{"formula": "amorphous HfO2 with 6.7 OH per nm²", "case": "reaction O-H* + HfCp(NMe2)3 → O-Hf(C5H5)(NMe2)2* + HNMe2 (HfCp(NMe2)3 = (cyclopentadienyl)tris(dimethylamido)hafnium) at a full inhibitor layer of bis(dimethylamino)dimethylsilane (bound by SiMe2(NMe2)2 + H* → SiC4H12N* + C2H7N; 1.7 per nm²), less one molecule per cell,, 1.19 nm² cell, gas at 10 Pa", "xc": "transition-state theory on r2SCAN+rVV10", "remark": "not checked against measurements; from a constrained structure, not a true saddle; one patch of a glass that a learned potential made; with estimated vibrations", "Arrhenius activation energy of the reaction from the adsorbed state at 250 °C [eV]": 0.46, "lg(A/s⁻¹) for the forward reaction of the adsorbed reactant, T = 250 °C": 8.1, "log k (base 10, k in s⁻¹) for the surface reaction from the adsorbed state at 250 °C": 3.7, "common logarithm of the rate coefficient for the reverse process (per second) at 250 °C": 9.4, "log10 of the probability of reaction per gas-surface collision at 250 °C": -2.7}
{"formula": "bare (0001) face of ruthenium", "case": "reaction Ru(EtCp)2 → C14H17Ru* + H* (by C-H scission; Ru(EtCp)2 = bis(ethylcyclopentadienyl)ruthenium) at a full inhibitor layer of acetic acid (bound by AcOH → C2H3O2* + ½ H2; 7.6 per nm²), less one molecule per cell,, 1.57 nm² supercell, gas pressure 10 Pa", "xc": "transition-state theory on optB88-vdW//r2SCAN+rVV10", "remark": "not checked against measurements; with estimated vibrations", "Arrhenius activation energy of the reaction from the adsorbed state at 250 °C [eV]": 1.01, "log k (base 10, k in s⁻¹) for the surface reaction from the adsorbed state at 250 °C": 3.1, "common logarithm of the rate coefficient for the reverse process (per second) at 250 °C": 9.2, "log10 of the probability of reaction per gas-surface collision at 250 °C": -8.5}
{"formula": "bare (110) face of tungsten", "case": "reaction HfCl4 → HfCl3* + Cl* at a full inhibitor layer of 1,3-dimethylimidazol-2-ylidene (bound by IMe → C5H7N2* + ½ H2; 3.4 per nm²), 1.48 nm² supercell, gas pressure 10 Pa", "xc": "transition-state theory on r2SCAN+rVV10", "remark": "not checked against measurements; from a constrained structure, not a true saddle; the inhibitors move aside, over an unknown barrier; the top may be a constrained point on the way into the layer; with estimated vibrations", "Arrhenius activation energy of the reaction from the adsorbed state at 250 °C [eV]": 0.65, "lg(A/s⁻¹) for the forward reaction of the adsorbed reactant, T = 250 °C": 13.5, "log k (base 10, k in s⁻¹) for the surface reaction from the adsorbed state at 250 °C": 7.2, "common logarithm of the rate coefficient for the reverse process (per second) at 250 °C": 9.5, "log₁₀ of the forward reaction rate per surface site (s⁻¹) at 250 °C, back reaction ignored": 0.5}
{"formula": "amorphous SiO2 surface bearing 4.1 OH groups per nm²", "case": "reaction [CHO2]* + Ru(tmm)(CO)3 → [CHO2]Ru(tmm)(CO)2* + CO (Ru(tmm)(CO)3 = tricarbonyl(trimethylenemethane)ruthenium) at a full inhibitor layer of HCOOH (bound by HCOOH + OH* → CHO2* + H2O; 4.1 per nm²), less one molecule per cell,, 1.45 nm² supercell, gas pressure 10 Pa", "xc": "transition-state theory on ωB97M-V//r2SCAN+rVV10", "remark": "not checked against measurements; an unconfirmed saddle; one patch of a glass that a learned potential made; the slab has a lower form; with estimated vibrations", "Arrhenius activation energy of the reaction from the adsorbed state at 250 °C [eV]": 1.59, "log k (base 10, k in s⁻¹) for the surface reaction from the adsorbed state at 250 °C": -3.4, "common logarithm of the rate coefficient for the reverse process (per second) at 250 °C": 6.8, "log10 of the probability of reaction per gas-surface collision at 250 °C": -16.0}
{"formula": "amorphous Al2O3 with 7.2 OH per nm²", "case": "reaction [C2H5O]* + Mo(PhEt)2 → [C2H5O]Mo(PhEt)* + PhEt (Mo(PhEt)2 = bis(ethylbenzene)molybdenum) at a full inhibitor layer of ethanol (bound by EtOH + OH* → C2H5O* + H2O; 5.4 per nm²), less one molecule per cell,, 1.11 nm² cell, gas at 10 Pa", "xc": "transition-state theory on rev-vdW-DF2//r2SCAN+rVV10", "remark": "not checked against measurements; crowded by its periodic images; from a constrained structure, not a true saddle; one patch of a glass that a learned potential made; the slab has a lower form; the top may be a constrained point on the way into the layer; with estimated vibrations", "Arrhenius activation energy of the reaction from the adsorbed state at 250 °C [eV]": 3.14, "log k (base 10, k in s⁻¹) for the surface reaction from the adsorbed state at 250 °C": -18.1}
{"formula": "bare (110) face of molybdenum", "case": "reaction MoO2(acac)2 → MoO(acac)2* + O* (MoO2(acac)2 = bis(acetylacetonato)dioxomolybdenum) at a full inhibitor layer of acetic acid (bound by AcOH → C2H3O* + O* + ½ H2; 3.9 per nm²), 1.54 nm² supercell, gas pressure 10 Pa", "xc": "transition-state theory on r2SCAN+rVV10", "remark": "not checked against measurements; with estimated vibrations", "Arrhenius activation energy of the reaction from the adsorbed state at 250 °C [eV]": 0.59, "lg(A/s⁻¹) for the forward reaction of the adsorbed reactant, T = 250 °C": 13.1, "log k (base 10, k in s⁻¹) for the surface reaction from the adsorbed state at 250 °C": 7.4, "log₁₀ of the forward reaction rate per surface site (s⁻¹) at 250 °C, back reaction ignored": 4.1}
{"formula": "bare (111) face of copper", "case": "reaction CH3S* + H2O → MeSH + OH* at a full inhibitor layer of methanethiol (bound by MeSH → CH3S* + ½ H2; 6.1 per nm²), 1.48 nm² supercell, gas pressure 10 Pa", "xc": "transition-state theory on r2SCAN+rVV10", "remark": "this method missed its lab check on layers' densities and losses; a higher saddle may lie on the way; a lower path may exist", "Arrhenius activation energy of the reaction from the adsorbed state at 250 °C [eV]": 0.79, "lg(A/s⁻¹) for the forward reaction of the adsorbed reactant, T = 250 °C": 10.0, "log k (base 10, k in s⁻¹) for the surface reaction from the adsorbed state at 250 °C": 2.3, "common logarithm of the rate coefficient for the reverse process (per second) at 250 °C": 12.6, "log10 of the probability of reaction per gas-surface collision at 250 °C": -9.8}
{"formula": "amorphous Si3N4 with 4.3×10¹⁴ cm⁻² NH2 and 4.3×10¹⁴ cm⁻² NH", "case": "reaction aniline → NHPh* + H* (by N-H scission, opening one of the surface's Si-N bonds), 1.16 nm² supercell, gas pressure 10 Pa", "xc": "transition-state theory on r2SCAN+rVV10", "remark": "this method missed its lab check on sticking probabilities; its edge-sharing tetrahedra may be unusually reactive; one patch of a glass that a learned potential made; the adsorbed and transition states count from slightly different forms of the surface; the slab has a lower form", "Arrhenius activation energy of the reaction from the adsorbed state at 250 °C [eV]": 1.47, "lg(A/s⁻¹) for the forward reaction of the adsorbed reactant, T = 250 °C": 11.9, "log k (base 10, k in s⁻¹) for the surface reaction from the adsorbed state at 250 °C": -2.3, "log₁₀ of the forward reaction rate per surface site (s⁻¹) at 250 °C, back reaction ignored": -7.5}